- gas-phase dissociative ionization e⁻ + TeHPh → TeH⁺ + Ph + 2 e⁻: B2GP-PLYP-D3(BJ)//ωB97X-D3(BJ) (remark: not checked against measurements) thermochemical threshold at 0 K 11.71 eV
- ionizing electron–Ni(CO)3(PF3) collision in the gas phase that yields the Ni(CO)3 cation, a neutral PF3 fragment and 2 free electrons: PBE0-D3(BJ)//ωB97X-D3(BJ) (remark: not checked against measurements; the double hybrid and the other functionals disagree) thermochemical threshold at 0 K 9.00 eV
- the gas-phase dissociative ionization e⁻ + SnMe3F → SnMe2F⁺ + CH3 + 2 e⁻: CCSD(T)//ωB97X-D3(BJ) (remark: not checked against measurements) thermochemical threshold at 0 K 10.09 eV
- the gas-phase dissociative ionization e⁻ + CoH(chd) → Co(chd) + H⁺ + 2 e⁻, chd: 1,3-cyclohexadiene: ωB97M-V//ωB97X-D3(BJ) (remark: not checked against measurements; a ground state's spin is unsure) thermochemical threshold at 0 K 16.71 eV
- gas-phase dissociative ionization e⁻ + WCp(CO)(NO) → WCp(NO) + CO⁺ + 2 e⁻: ωB97M-V//ωB97X-D3(BJ) (remark: not checked against measurements; the double hybrid and the other functionals disagree; a ground state's spin is unsure; spin-contaminated) thermochemical threshold at 0 K 16.47 eV
- the gas-phase dissociative ionization e⁻ + SnH3(NMe2) → SnH3 + NMe2⁺ + 2 e⁻: PBE0-D3(BJ)//ωB97X-D3(BJ) (remark: not checked against measurements; a ground state's spin is unsure; the ion is taken intact, though it has a lower isomer) thermochemical threshold at 0 K 11.08 eV
- gas-phase dissociative electron attachment e⁻ + InMe(OtBu) → InMe + OtBu⁻: ωB97M-V//ωB97X-D3(BJ) (remark: not checked against measurements) thermochemical threshold at 0 K 0.15 eV
- gas-phase dissociative ionization e⁻ + GaH(OMe)2 → GaH(OMe)⁺ + OCH3 + 2 e⁻: CCSD(T)//ωB97X-D3(BJ) (remark: not checked against measurements) thermochemical threshold at 0 K 11.07 eV
- the gas-phase ion-pair formation e⁻ + Ta(SH)2 → Ta(SH)⁺ + SH⁻ + e⁻: CCSD(T)//ωB97X-D3(BJ) (remark: not checked against measurements; a ground state's spin is unsure) thermochemical threshold at 0 K 8.96 eV
- gas-phase electron-impact dissociative ionization e + GaH(OH2) → Ga(OH2)⁺ + H + 2e: B2GP-PLYP-D3(BJ)//ωB97X-D3(BJ) (remark: not checked against measurements) thermochemical threshold at 0 K 7.86 eV
- gas-phase dissociative electron attachment e⁻ + W(tBu)F5 → WF5⁻ + tBu: PBE0-D3(BJ)//ωB97X-D3(BJ) (remark: not checked against measurements) thermochemical threshold at 0 K -0.59 eV
- e + GeCl → Ge+ + Cl- + e (ion-pair production, gas phase): PBE0-D3(BJ)//ωB97X-D3(BJ) (remark: not checked against measurements) thermochemical threshold at 0 K 8.40 eV